DFT results

HfSb (space group P213) by DFT-PBEsol => total magnetic moment per atom 0.0 Bohr magnetons per atom
TaSiO₄ (space group P321) by DFT-r2SCAN => mass density 5.38 g/cc, E_hull (compound itself excluded from the hull) 66 meV/atom, cohesive energy (E_coh) 6.90 eV atom⁻¹